Task: estimate the r2SCAN result for tetragonal Zn3Hg2Te5(100) [I-4m2] (8.8-Å-thick slab).
Answer: IP 5.14 eV

Task: estimate the r²SCAN+rVV10 result for tetragonal Ca8As5S [I-4].
Answer: D(E) averaged from about 0.4 eV below to about 0.4 eV above EF 0.470 states/eV per atom

Task: estimate the PBEsol result for tetragonal RuNb2Si2 [P4/mbm].
Answer: formation energy from the elements -0.67 eV per atom

Q: What does r2SCAN give for orthorhombic MoV2Si [Ama2]?
A: The formation energy from the elements is -0.52 eV per atom.

Task: estimate the mTASK result for an atomically thin sheet of Zr6S3Se8Cl (intermediate pair configuration).
Answer: maximum spin magnetic moment on a single atom 0.008 μB

Task: estimate the r²SCAN+D3(BJ) result for a substitutional iodine impurity at the bromine site (next to 1 Bi) in trigonal cesium bismuth bromide (substituted fraction x = 1/18) (remark: doubtful: it includes the strain energy of another functional's geometry).
Answer: substitution energy E_sub 0.44 eV

Task: estimate the PBEsol result for orthorhombic TaLaN2O(010) [Pbcm] (5.6-Å-thick slab).
Answer: surface energy 1.33 J/m2

Q: What does LDA give for tetragonal BiIn2Au2Sb [P-4m2]?
A: The D(E) averaged from about 0.4 eV below to about 0.4 eV above EF is 0.339 states/eV per atom.

Q: What does PET-OMat-S (machine-learned potential) give for a neutral aluminum-on-hafnium antisite in tetragonal Al2Ni3PdHf2 [P-4m2] (32-atom supercell, elemental reference states)?
A: The energy of formation is 0.47 eV.

Q: What does LDA give for a neutral tellurium-on-iodine antisite in rhombohedral HfTeHI [R3m] (28-atom supercell, elemental reference states) (remark: doubtful: it includes the strain energy of another functional's geometry)?
A: The energy of formation is 1.38 eV.

Q: What does PBEsol give for a neutral indium-on-gallium antisite in monoclinic GaIn3TeS3 [Pm] (32-atom supercell, elemental reference states)?
A: The energy of formation is 0.00 eV.

Task: estimate the OFR2 result for a neutral sulfur vacancy (next to 4 Zn) in rhombohedral Zn3MgS2Se2 [R3m] (32-atom supercell, elemental reference states) (remark: doubtful: it includes the strain energy of another functional's geometry).
Answer: energy of formation 3.90 eV

Task: estimate the r²SCAN+rVV10 result for a neutral iridium vacancy (site 1 of 2) in orthorhombic Ir3Cr [Pmmn] (supercell size: 32 atoms).
Answer: D(E) averaged from about 0.4 eV below to about 0.4 eV above EF 0.781 states/eV per atom, DOS spin polarization near EF 21.22 %, net spin magnetic moment per cell 6.53 μB and maximum spin magnetic moment on a single atom 1.970 μB

Q: What does r²SCAN+D3(BJ)-ATM give for tetragonal PdLa2O2 [I4/mmm] (remark: doubtful)?
A: The effective mass of electrons is 0.59 m0.

Task: estimate the PBEsol result for tetragonal RuMo2V3(110) [P4/mmm] (8.5-Å-thick slab).
Answer: work function 4.72 eV

Task: estimate the DD-r²SCANH result for Ag3MnP2O8 [P-1].
Answer: theoretical largest energy gap near the Fermi level 3.349 eV, theoretical highest occupied to lowest unoccupied eigenvalue gap 3.349 eV and maximum spin magnetic moment on a single atom 3.521 μB

Task: estimate the r²SCAN+D3(BJ)-ATM result for tetragonal BiMgBaF(100) [P4/nmm] (13.9-Å-thick slab).
Answer: surface energy 0.73 J/m2

Q: What does r²SCAN+rVV10 give for a substitutional arsenic impurity at the germanium site in hexagonal Rh6HfGe3P [P-6m2] (substituted fraction x = 1/9)?
A: The D(E) averaged from about 0.4 eV below to about 0.4 eV above EF is 0.454 states/eV per atom.

Task: estimate the rVV10 result for an atomically thin sheet of monoclinic MnCaCl6 [C2] (2 layers thick).
Answer: maximum spin magnetic moment on a single atom 2.793 μB

Task: estimate the PBEsol result for triclinic SnAgFrCl5F [P1] (remark: doubtful).
Answer: reciprocal of the direction-averaged inverse hole effective mass 6.255 m0

Task: estimate the PBEsol result for a neutral calcium vacancy in monoclinic calcium stannate [P2_1/c] (40-atom supercell, elemental reference states).
Answer: energy of formation 9.38 eV

Task: estimate the HSE06 result for monoclinic Pt4WMoSi6 [Pm].
Answer: D(E) averaged from about 0.4 eV below to about 0.4 eV above EF 0.150 states/eV per atom

Q: What does PET-OMat-S (machine-learned potential) give for orthorhombic Rh3Fe2Cr [Cmmm]?
A: The shear modulus (VRH average) is 91.59 GPa, the Young's modulus E in the Hill approximation is 222.6 GPa, the ν_VRH is 0.215, the longitudinal sound velocity vl (polycrystalline) is 5.041 km/s, the polycrystalline transverse sound velocity is 3.038 km/s and the elastic Debye temperature θD is 423.5 K.

Task: estimate the r2SCAN result for a substitutional tin impurity at the aluminum site in tetragonal Al4CoFe2 [I4/mmm] (substituted fraction x = 1/16).
Answer: substitution energy E_sub 1.08 eV

Q: What does PBEsol give for trigonal Ru3Zr2Hf(10-10) [P-3m1] (11.8-Å-thick slab)?
A: The D(E) averaged from about 0.2 eV below to about 0.2 eV above EF is 0.489 states/eV per atom.

Q: What does PBEsol give for fergusonite lutetium niobate(010) [C2/c] (5.4-Å-thick slab)?
A: The IP is 7.17 eV.

Q: What does r2SCAN give for a neutral barium interstitial in cubic BiHgBaNa [F-43m] (supercell size: 32 atoms)?
A: The maximum atomic displacement in the host lattice is 3.438 angstrom.

Task: estimate the r2SCAN result for a (010) film of MnIr5 (about 11 Å thick, with Pt for the outermost Ir).
Answer: theoretical energy band gap 0.00 eV

Task: estimate the r2SCAN result for TaNb4Se2S2 [C2/m].
Answer: volume per atom 18.0 A^3/atom

Q: What does r2SCAN give for a substitutional manganese impurity at the nickel site (next to 4 Fe and 8 Ni) in tetragonal Ni5PdPtFe [P4/mmm] (substituted fraction x = 1/20)?
A: The D(E) averaged from about 0.4 eV below to about 0.4 eV above EF is 0.850 states/eV per atom, the DOS spin polarization near EF is -57.07 %, the net spin magnetic moment per cell is 32.22 μB and the maximum spin magnetic moment on a single atom is 3.647 μB.

Q: What does r2SCAN give for a neutral ruthenium-on-gallium antisite (11-fold site) in tetragonal Ga5RuHf [P4/mmm] (supercell size: 28 atoms)?
A: The D(E) averaged from about 0.4 eV below to about 0.4 eV above EF is 0.414 states/eV per atom.

Task: estimate the r²SCAN+D3(BJ)-ATM result for orthorhombic CaBaSrNSb [Pmmm].
Answer: energy of mixing ΔE_mix (reference states: SrCa2NSb and SrBa2NSb, both in space group P4/mmm) 43.80 meV atom⁻¹